Computed values

At the TASK level, O interstitial near the amorphous HfO2/amorphous In2O3 interface (in amorphous HfO2, 3.0 Å away from interface 2, relaxed coordination 3 × Hf + 1 × O in charge state 0 and 3 × Hf in charge state -2) (remark: one site in one model; shallow levels aren't counted) shows a preferred charge state for a Fermi level at the valence band top of amorphous In2O3 of 0.00 e and a defect charge state with the Fermi level at the conduction band edge of amorphous In2O3 of -2 e.